According to r²SCAN molecular dynamics, a recoiling B atom in BN in F-43m (bonded to 4 N, 184-atom cell at 0 K, kicked along [0.34 0.92 -1], 49° from pointing at a bonded neighbour, on a line that passes 0.6 Å from the B atom 2.5 Å ahead) has a maximum kinetic energy of any atom other than the PKA at a recoil energy of 67.5 eV of 17.6 eV and a maximum kinetic energy of any atom other than the PKA at a recoil energy of 74 eV of 22.5 eV.

At the r²SCAN molecular dynamics level, the Mo PKA in MoS2 (molybdenum disulfide) (2H polytype, 6-fold S-coordinated, 150-atom supercell at 0 K, r2SCAN+rVV10 lattice constants, recoil ~3° off a bond axis, pointing away from that neighbour, 42° from the nearest bond direction, 47° from the c axis, impact parameter 1.3 Å to the S atom 3.8 Å ahead) shows a maximum kinetic energy of any atom other than the PKA at a recoil energy of 27.1 eV of 4.2 eV and a maximum kinetic energy of any atom other than the PKA at a recoil energy of 29.7 eV of 4.5 eV.

At the r²SCAN molecular dynamics level, the As PKA in As2GaIn (CuAu-type ordered zinc blende, 2 Ga + 2 In nearest neighbours, 144-atom supercell, 0 K, PKA ≈3° from [111] and 70° from the nearest bond, impact parameter 2.2 Å to the As atom 3.3 Å ahead along the path) shows a maximum kinetic energy of any atom other than the PKA at a recoil energy of 6.91 eV of 1.7 eV, a maximum kinetic energy of any atom other than the PKA at a recoil energy of 8.29 eV of 1.2 eV, a maximum kinetic energy of any atom other than the PKA at a recoil energy of 9.09 eV of 0.5 eV and a maximum kinetic energy of any atom other than the PKA at a recoil energy of 9.95 eV of 0.4 eV.